DFT results

Nb2Ti3C5 (C2/m, No. 12), neutral Nb-on-Ti antisite (site 1 of 2), 30 atoms per supercell, pure elements as reference / HSE06 hybrid DFT (remark: doubtful: it includes the strain energy of another functional's geometry) / defect formation enthalpy ΔHf 0.68 eV
RbAsO2 (Pbcm, No. 57), neutral As vacancy, 32 atoms per supercell, pure elements as reference / DFT (PBEsol) / defect formation enthalpy ΔHf 5.83 eV
Cd4Zn3S6Se (R3m, No. 160), neutral Cd vacancy (site 1 of 4), 42 atoms per supercell, pure elements as reference / GAM (remark: doubtful: it includes the strain energy of another functional's geometry) / defect formation enthalpy ΔHf 3.44 eV
ordered PbS0.75Se0.25 (R-3m, No. 166), neutral Se-on-S antisite (site 2 of 2), 32 atoms per supercell, pure elements as reference / r2SCAN+rVV10 / defect formation enthalpy ΔHf 0.16 eV
ordered W0.5Mo0.5S2, neutral S-on-W antisite in a sheet, 24 atoms per supercell, pure elements as reference / r2SCAN meta-GGA / defect formation enthalpy ΔHf 6.32 eV
MgTiCu4 (P4/mmm, No. 123), neutral Ti vacancy, 24 atoms per supercell, pure elements as reference / MS1 (remark: doubtful: it includes the strain energy of another functional's geometry) / defect formation enthalpy ΔHf 2.40 eV
Hf2ZrSn2Se10 (P-1, No. 2), neutral Zr-on-Hf antisite, 30 atoms per supercell, pure elements as reference / OFR2 (remark: doubtful: it includes the strain energy of another functional's geometry) / defect formation enthalpy ΔHf -0.07 eV
Sc2TiPt9 (P4/mmm, No. 123), neutral Pt vacancy (site 3 of 4), 24 atoms per supercell, pure elements as reference / DFT (PBEsol) / defect formation enthalpy ΔHf 2.42 eV
Ba3Bi4O12 (Im-3, No. 204), neutral O self-interstitial, 38 atoms per supercell, pure elements as reference / DFT-LDA (remark: doubtful: it includes the strain energy of another functional's geometry) / defect formation enthalpy ΔHf 0.61 eV
In2Ga2Al3As7 (Cm), neutral As vacancy (site 2 of 7), 56-atom cell, from the pure elements / r2SCAN meta-GGA (remark: doubtful) / defect formation enthalpy ΔHf 2.47 eV
In4Al3As4Sb3 (Cm, No. 8), neutral Al-on-As antisite (site 2 of 4), 42 atoms per supercell, pure elements as reference / rMS-RPBEl (remark: doubtful: it includes the strain energy of another functional's geometry) / defect formation enthalpy ΔHf 2.21 eV
AgTl2CrCl6 (C2/m, No. 12), neutral Cl self-interstitial, 30 atoms per supercell, pure elements as reference / DFT-LDA (remark: doubtful: it includes the strain energy of another functional's geometry) / defect formation enthalpy ΔHf -0.55 eV
AgCd2GaS2Se2 (Pm), neutral Cd vacancy (site 2 of 2), 32-atom cell, from the pure elements / HSE06 hybrid DFT (remark: doubtful: it includes the strain energy of another functional's geometry) / defect formation enthalpy ΔHf 2.80 eV
BaCaZnS3 (Cmcm, No. 63), neutral Ca vacancy, 36 atoms per supercell, pure elements as reference / PET-OMat-S (machine-learned potential) / defect formation enthalpy ΔHf 6.85 eV
ordered Mg0.4Cd0.6Se0.6Te0.4 (Cm, No. 8), neutral Te vacancy (next to 1 Cd and 3 Mg), 30 atoms per supercell, pure elements as reference / r2SCAN meta-GGA / defect formation enthalpy ΔHf 3.31 eV
ScZn3AlO6 (R3m, No. 160), neutral O vacancy (site 2 of 6), 33 atoms per supercell, pure elements as reference / optB88-vdW (remark: doubtful: it includes the strain energy of another functional's geometry) / defect formation enthalpy ΔHf 4.16 eV
ordered In0.625Al0.375Sb (Pm, No. 6), neutral Sb vacancy (site 8 of 8), 32 atoms per supercell, pure elements as reference / r2SCAN meta-GGA / defect formation enthalpy ΔHf 2.63 eV
Zr3Ta5C8 (Cm, No. 8), neutral O at an interstitial site, 48 atoms per supercell, pure elements as reference / HSE06 hybrid DFT (remark: doubtful: it includes the strain energy of another functional's geometry) / defect formation enthalpy ΔHf 1.33 eV
BaCu2Si (R-3m, No. 166), neutral Cu vacancy, 32 atoms per supercell, pure elements as reference / HSE06 hybrid DFT (remark: doubtful: it includes the strain energy of another functional's geometry) / defect formation enthalpy ΔHf 0.66 eV
Ti2FeAl3 (P6_3/mmc, No. 194), neutral Ti vacancy, 36 atoms per supercell, pure elements as reference / MACE-MPA-0 (machine-learned potential) / defect formation enthalpy ΔHf 2.27 eV
MgTiNi (P4/nmm), neutral Mg-on-Ni antisite, 24-atom cell, from the pure elements / PET-OMat-S (machine-learned potential) / defect formation enthalpy ΔHf 1.37 eV
Zr3Pd2Zn7 (C2/m), neutral Zr vacancy (20-fold site), 36-atom cell, from the pure elements / DFT (PBEsol) / defect formation enthalpy ΔHf 3.83 eV
RuPt2CuAl2 (P-4m2, No. 115), neutral Cu-on-Pt antisite, 24 atoms per supercell, pure elements as reference / DFT-LDA (remark: doubtful: it includes the strain energy of another functional's geometry) / defect formation enthalpy ΔHf 1.54 eV
SiGe (P3m1), neutral Si vacancy, 36-atom cell, Si-rich / optB88-vdW (remark: doubtful: it includes the strain energy of another functional's geometry) / defect formation enthalpy ΔHf 2.10 eV
In3Al3As2Sb4 (Cm), neutral Al vacancy (next to 1 As and 3 Sb), 36-atom cell, from the pure elements / HSE06 hybrid DFT (remark: doubtful: it includes the strain energy of another functional's geometry) / defect formation enthalpy ΔHf 2.28 eV
MgPt3O8 (R-3m, No. 166), neutral Cu at an interstitial site, 48 atoms per supercell, pure elements as reference / HSE06+D3(BJ) (remark: doubtful: it includes the strain energy of another functional's geometry) / defect formation enthalpy ΔHf -3.27 eV
ordered In0.25Ga0.75N (P-4m2, No. 115), neutral In vacancy, 32 atoms per supercell, pure elements as reference / HSE06 hybrid DFT (remark: doubtful: it includes the strain energy of another functional's geometry) / defect formation enthalpy ΔHf 5.95 eV
Y2HfP3 (I4/mmm), neutral Y vacancy, 30-atom cell, from the pure elements / MS-PBEl (remark: doubtful: it includes the strain energy of another functional's geometry) / defect formation enthalpy ΔHf 4.73 eV
InAlBSb3 (Imm2, No. 44), neutral Sb-on-Al antisite, 30 atoms per supercell, pure elements as reference / OFR2 (remark: doubtful: it includes the strain energy of another functional's geometry) / defect formation enthalpy ΔHf 1.89 eV
Rb2CaMgSb2 (P-4m2, No. 115), neutral Ca vacancy, 24 atoms per supercell, pure elements as reference / r2SCAN meta-GGA / defect formation enthalpy ΔHf 3.91 eV
Zr3GeSi (C2/m), neutral Zr vacancy (next to 2 Ge and 2 Si), 30-atom cell, from the pure elements / DFT (PBEsol) / defect formation enthalpy ΔHf 3.38 eV
Ti2Si3 (Fmmm, No. 69), neutral Si vacancy (site 1 of 2), 30-site supercell, μ_Si at the Si-rich limit / r2SCAN meta-GGA / defect formation enthalpy ΔHf 1.82 eV